According to VASP (PBE-D3), ATS-type SiO2 at 270 K and 2 bar (Xe alone) has a heat of adsorption of 26.6 kJ/mol and a barrier through the crystal of 2.12 RT.

According to r²SCAN, GaN: GaN with 1 C, 1 Mg and 1 H added, and 2 Ga removed, in charge state +1, structure 2b5931 has an energy from the start of -2.30 eV.

According to r²SCAN+rVV10, NbMoO5Br [P21] has a theoretical band gap of 2.0 eV.

At the r²SCAN level, the (10-10) lithium barium orthophosphate surface [P6₃, hexagonal] shows an ionization potential of 5.1 eV.

At the r²SCAN+rVV10 level, Pt₃B₂ [R-3c, rhombohedral] (no spin) shows a formation energy of -0.2 eV per atom.

According to r²SCAN, In₆WO₁₂ [R-3, rhombohedral] has a density of 7.55 g/cm³, an energy above competing phases of 7 meV/atom and a cohesive energy of 4.91 eV/atom.

According to GGA-PBE, the (111) CaAu surface [Cmcm, orthorhombic] has a surface energy of 0.6 J/m².

According to RPBE, the (11-21) surface of Cu2Ga [P-62m] (remark: relaxed again to a volume 8% larger than its try's) has an adsorption energy of H by RPBE of 0.16 eV, an adsorption energy of CH3 by RPBE of 0.80 eV and an adsorption energy of H less that of CH3 by RPBE of -0.64 eV.

At the r²SCAN+rVV10 level, the (001) surface of Li2Nb2Rh3 [I4/mmm] shows a surface energy of 0.5 J/m².

According to r²SCAN, Ra₂CeO₄ [Pbam, orthorhombic] has a formation energy of -3.1 eV per atom.

According to r²SCAN, CsNa₃O₂ [R3m, rhombohedral] has a theoretical least direct gap of 1.96 eV.

According to DD-RSH-CAM with spin-orbit coupling, CdIBr [P-3m1, trigonal] has a theoretical band gap of 3.7 eV.